DFT results

Crystal; Space group; Case; Functional; Remark; Result
aqueous cleavage of the Si-O bond of Si(OH)3-OC2H5 (a cluster model of deposited SiO2) by F⁻; -; plus 3 explicit H2O, etchant conc. 1 M, proceeding associatively; ωB97M-V/C-PCM//B3LYP-D4; "this method missed its lab check; the change with temperature is unreliable"; log10 of the Eyring rate per bond in s⁻¹ (80 °C, 1 mol/L of etchant) 1.1
aqueous cleavage of the Si-O bond of Si(CH3)3-OSi(OH)3 (a cluster model of a silylated oxide or low-k film) by water; -; pure water, 3 explicit water molecules added, direct reaction, no adduct formed; ωB97M-V/SMD//B3LYP-D4; this method missed its lab check; "electronic energy of the reactant complex relative to the separated reactants -45.0 kJ/mol; electronic energy of the transition state relative to the separated reactants (Si-O forms, Si-O breaks and 3 H transfers) 91.8 kJ/mol; electronic energy of the product complex relative to the separated reactants -29.4 kJ/mol"
low-density non-crystalline InGaZnO4 (mass density 5.24 g/cm³); -; "O atom (of a hydroxyl; neighbours Zn at 2.20 Å (which has 4 O), In at 2.21 Å (5 O), In at 2.26 Å (5 O); H at 0.975 Å; 0.97 Å from the defect) at interstitial H (charge +1; as a hydroxyl; nearest metals Zn at 2.6 Å, In at 2.6 Å, In at 2.7 Å, Zn at 2.9 Å and Zn at 3.1 Å), broadening of 1 eV, energy axis shifted so the ZnO peak matches experiment"; r2SCAN with a full core hole; "not checked against measurements; a learned potential made the glass"; peak cross-section of the O K-edge absorption (the only peak) 1.39 Mb
TiN(100) (clean surface); -; diethyl sulfide adsorbed, 1.16 nm² of surface per supercell; transition-state theory on rev-vdW-DF2//r2SCAN+rVV10; not checked against measurements; "Arrhenius activation energy of molecular desorption (250 °C) 0.84 eV; log10 of the rate constant of molecular desorption in s⁻¹ (150 °C) 6.7; log10 of the rate constant of molecular desorption in s⁻¹ (250 °C) 8.7; log10 of the rate constant of molecular desorption in s⁻¹ (350 °C) 9.9; log10 of the rate constant of molecular desorption in s⁻¹ (450 °C) 10.9"
gaseous CF4⁺; -; doublet, in loosely held pieces, cation of: carbon tetrafluoride; ωB97X-D3(BJ); -; "Hirshfeld charge on the C atom 0.52 e; least positive Hirshfeld charge on one F atom 0.08 e; most positive Hirshfeld charge on one F atom 0.13 e; Hirshfeld spin population on the C atom 0.00; lowest Hirshfeld spin population on one F atom 0.00; highest Hirshfeld spin population on one F atom 1"
a-In-Zn-O (cation ratio In:Zn = 1:3); -; Zn atom (bonded to 4 O at 1.92 to 2.03 Å) (the lower in coupling of 2 such), defect-free, melt-quenched sample 3; r²SCAN; "such values missed their lab check; a learned potential made the glass"; "quadrupole coupling C_Q of ⁶⁷Zn 21.3 MHz; field-gradient asymmetry η 0.32"
HfZrO4; Pc; Sc on Hf's site, polar orthorhombic phase, Hf and Zr in alternate (001) planes, charge -1, atom: Zr with 7 O at 2.01 to 2.28 Å, 3.7 Å from the defect; r²SCAN; -; "Bader charge of Zr (ground state) 2.66 e; change in the Bader charge of Zr (from the perfect crystal) -0.01 e"
Si(100)-(2×1), with one H on each dimer atom; -; "band of the bend of CH bonded to two C and Ru (mixed with the skeletal bend at CH bonded to two C and Ru; the 6th highest in wavenumber of 6 such; 5 modes per cell) at the reacting site after the step Si-H* + RuCp2 → Si-Ru(C5H5)* + CpH, 1.2 nm² cell"; rev-vdW-DF2; the product may have lower forms; harmonic wavenumber (intensity-weighted mean) 801 cm-1
dissociation of adsorbed Al(CH3)I into adsorbed AlI and CH3 on the Al-terminated Al3Ti(110) surface; -; -; RPBE//rev-vdW-DF2; -; activation barrier from the adsorbed reactant 0.47 eV
PbTe; #225; 1/2[1-10](111) slip; LDA on r2SCAN geometries; "not checked against measurements; the crystal is soft or unstable, so it depends on the cell's height"; unstable stacking fault energy (relaxed only along the normal) 617 mJ/m²
ZnH + NH2 dissociation channel of the isolated ZnH(NH2) molecule; -; -; r2SCAN-D4//ωB97X-D3(BJ); not checked against measurements; bond dissociation energy at 0 K 3.44 eV
SiMeCl3 adsorbed on bare Mo(110); -; molecular adsorption, coverage 0.89 nm⁻²; vdW-DF2; "the same calculation in r2SCAN+rVV10 missed its lab check; at best metastable, as a reacted form is lower in r2SCAN+rVV10"; adsorption energy (negative if bound) -0.42 eV
protonolysis reaction ScCl3(g) + HCOOH(g) → Sc(HCOO)Cl2(g) + HCl(g); -; -; transition-state theory with Eckart tunneling on r2SCAN-D4//ωB97X-D3(BJ); "the same calculation in ωB97M-V missed its lab check on rates; in ωB97M-V at 300 °C it's limited by collisions, so only an upper bound; overstated, as the saddle lies below the reactants"; "log10 of the rate constant in cm³ molecule⁻¹ s⁻¹ (100 °C, high-pressure limit) -9.4; log10 of the rate constant in cm³ molecule⁻¹ s⁻¹ (200 °C, high-pressure limit) -9.4; log10 of the rate constant in cm³ molecule⁻¹ s⁻¹ (300 °C, high-pressure limit) -9.3; log10 of the rate constant in cm³ molecule⁻¹ s⁻¹ (400 °C, high-pressure limit) -9.3"
Os3Sn7; Im-3m; r2SCAN structure; PBEsol + Boltzmann transport with a constant mean free path; not checked against measurements; "transverse orbital magnetoresistance Δρ/ρ (averaged over three axes, with field times mean free path at 100 T nm) 6.0 %; transverse orbital magnetoresistance Δρ/ρ (averaged over three axes, with field times mean free path at 1000 T nm) 130 %; longitudinal orbital magnetoresistance Δρ/ρ (averaged over three axes, with field times mean free path at 100 T nm) 4.0 %; longitudinal orbital magnetoresistance Δρ/ρ (averaged over three axes, with field times mean free path at 1000 T nm) 50 %"
fivefold-coordinated site on the α-AlF3 (01-12) surface; -; reaction Al* + 3 F* + HCOOH(g) → Al vacancy + AlF2(HCOO)(g) + HF(g) at a top Al atom (originally bonded to 5 F), periodic surface cell, 1.92 nm² in area; HSE06-D3(BJ)//r2SCAN+rVV10; r2SCAN+rVV10 missed its lab check on which materials etch; overall reaction energy per atom removed 4.89 eV
gas-phase dissociation Co(allyl)(CO)⁻ → Co(allyl)⁻ + CO; -; -; ωB97M-V//ωB97X-D3(BJ); "not checked against measurements; a ground state's spin is unsure"; dissociation energy at 0 K 2.01 eV
Al; #225; isolated 0.69 nm thick (111) slab, thickness: 3 atomic layers, top-side adsorbate: ordered F at 7.3 atoms/nm², temperature: 300 K, transport direction: [1-21]; r²SCAN; "not checked against measurements; partly reconstructed from the ideal cut"; "ballistic conductance per width 13.2 G₀/nm; ballistic conductance per cross-sectional area 1.48 ×10¹⁵ S/m²; ratio to the bulk's ballistic conductance per area 1.04; ratio to the bulk's conductivity (at the same constant relaxation time) 0.912; ratio to the clean film's ballistic conductance (along the same crystal direction) 1.21"
4-layer stack of MoSi2N4 in AbBcBbA BcCaCcB AbBcBbA BcCaCcB stacking; -; bottom-up stacking notation, uppercase anions; r2SCAN+rVV10; not checked against measurements; "share of the conduction band minimum on layer 1 from the bottom 0.00 %; share of the conduction band minimum on layer 2 from the bottom 100 %; share of the conduction band minimum on layer 3 from the bottom 0.00 %; share of the conduction band minimum on layer 4 from the bottom 0.00 %"
acid dissociation C3H5N2⁺ ⇌ C3H4N2 + H⁺ in water; -; ligand, in any protonation state: pyrazole; r2SCAN-D4/SMD//B3LYP-D4 with 12 explicit outer waters; "the method's mean absolute error on like measurements is 2.0 log units; a structure keeps a stray imaginary mode"; pKa at 25 °C 1.7
two-atom system of uncharged Cd and Pt in free space; -; lowest-lying state found, unrestricted orbitals; scalar-relativistic r2SCAN; -; "net number of unpaired spins (0.9 Å apart) 0.00; net number of unpaired spins (1 Å apart) 0.00; net number of unpaired spins (1.2 Å apart) 0.00; net number of unpaired spins (1.3 Å apart) 0.00; net number of unpaired spins (1.4 Å apart) 0.00; net number of unpaired spins (1.5 Å apart) 0.00"
Co(0001) (clean surface); -; "MoCl5 adsorbed on a full inhibitor layer of aniline (bound by aniline → C6H6N* + ½ H2; 2.0 per nm²), 1.47 nm² of surface per supercell"; transition-state theory on r2SCAN+rVV10; "not checked against measurements; the inhibitors move aside, over an unknown barrier; with estimated vibrations"; "Arrhenius activation energy of molecular desorption (400 °C) 3.46 eV; log10 of the prefactor of molecular desorption in s⁻¹ (400 °C) 17.9; log10 of the rate constant of molecular desorption in s⁻¹ (250 °C) -15.5; log10 of the rate constant of molecular desorption in s⁻¹ (400 °C) -8.0; log10 of the rate constant of molecular desorption in s⁻¹ (550 °C) -3.3"
dried amorphous SiO2, with strained, exposed Si and 1.4 free OH per nm²; -; AsH3 adsorbed, 1.45 nm² cell, gas at 10 Pa; transition-state theory on r2SCAN+rVV10; "not checked against measurements; one patch of a glass that a learned potential made; the slab has a lower form"; log10 of the equilibrium fractional coverage by the intact molecule, ignoring reactions (250 °C) -8.0
the reaction Si2H6* → SiH3SiH2* + H* on Si-terminated TaSi2(10-12); -; -; harmonic transition-state theory on rev-vdW-DF2; "this method missed its lab check on barriers; it probably has a faster way to split; the saddle is mainly another motion than the bond's breaking; further bonds break past the saddle"; "log10 of the backward rate constant in s⁻¹ (300 °C, per site at unit coverages) 8.1; log10 of the reaction probability per collision from the gas (300 °C) 0.0"
WSi2; I4/mmm; free-standing 2.27 nm thick (110) film, 10 atomic layers; r²SCAN; not checked against measurements; "excess energy over the bulk crystal (0 K) 0.179 eV/atom; excess energy per nominal surface area (0 K) 2.43 J/m²"
bare rutile TiO2(110); -; Cl atom (bonded to Ti of the surface) of the adsorbed product of the step MoO2Cl2 → MoO2Cl* + Cl*, coverage 0.87 per nm²; PBEsol ΔSCF on r2SCAN+rVV10 geometries; "its lab check passed, but had no case like this; the product may have lower forms"; core-level Cl 2p3/2 binding energy (from the vacuum level of the adsorbate-free surface, calibrated to one measured line) 203.93 eV
Al2O3 (amorphous, 7.2 surface F per nm²); -; "surface O atom (bonded to 3 Al, and to Zr of the adsorbate; 1.7 Å below the adsorbate-free surface's top heavy atom) beside intact adsorbed ZrCl4, θ = 0.90 nm⁻²"; r2SCAN+rVV10; "one small patch, and a learned potential made the glass; the surface is metastable, as it has a lower form; a bond of the surface opens"; "shortest bond length O-Al 1.90 Å; longest bond length O-Al 1.97 Å; bond length O-Zr (to the adsorbate) 2.50 Å"
aqueous-phase reaction SiH2(OH)-Si(GeH3)3 + H2O (Si–Si cleavage, SiGe cluster model); -; pure water, 3 explicit water molecules added, associative alternative to the lowest pathway identified; LC-ωPBE-D3(BJ)/SMD//B3LYP-D4; this method missed its lab check; Gibbs energy barrier at 25 °C (largest rise from the reactants or any minimum reached first) 102.7 kJ/mol
gas-phase dissociative ionization e⁻ + SiMe3(vinyl) → SiMe3⁺ + C2H3 + 2 e⁻; -; -; PBE0-D3(BJ)//ωB97X-D3(BJ); not checked against measurements; thermochemical threshold energy at 0 K 10.35 eV
a-Ga-Zn-O (cation ratio Ga:Zn = 1:2); -; "O atom (bonded to 4 Zn; 3.35 Å from the defect) at an O vacancy holding one H (charge +1; as H on metal; the missing O was bonded to 4 Zn; nearest metals Zn at 1.8 Å, Zn at 2.0 Å, Zn at 2.5 Å, Zn at 3.0 Å and Ga at 3.0 Å)"; LAK on r2SCAN geometries; "such values missed their lab check; a learned potential made the glass; the sign means little, as η is near 1"; quadrupole coupling C_Q of ¹⁷O 1.83 MHz
surface reaction cyclo[CCH2CH2CHCHCHCH2CH](ads) → cyclo[CCCH2CH2CHCHCHCH2](ads) + H(ads) on Rh(211); -; -; harmonic transition-state theory on RPBE//rev-vdW-DF2; -; "log10 of the forward rate constant in s⁻¹ (200 °C) 7.1; log10 of the forward rate constant in s⁻¹ (300 °C) 8.2; log10 of the forward rate constant in s⁻¹ (400 °C) 8.9; log10 of the backward rate constant in s⁻¹ (300 °C, per site at unit coverages) 4.1"
zinc-blende InP; #216; vacancy on the phosphorus sublattice (VP), overall spin moment 1 μB when the defect charge is +2, 0 μB when it is +1; HISS; "one charge is never the lowest (negative U); such values missed their lab check"; relaxation energy (charge +1, from the geometry of charge +2) 0.64 eV
a shorted capacitor of wurtzite AlN (0001) between Ti-ended TiB2(0001) electrodes; -; 8 cation planes thick, AlB2-type TiB2 strained to fit the film, abrupt single-domain model; PBEsol on r2SCAN+rVV10 geometries; the same calculation in HSE06 missed its lab check; "electron barrier (interface that the polarization points away from) 0.37 eV; electron barrier (interface that the polarization points toward) 2.24 eV; hole barrier (interface that the polarization points away from) 3.90 eV; hole barrier (interface that the polarization points toward) 2.03 eV"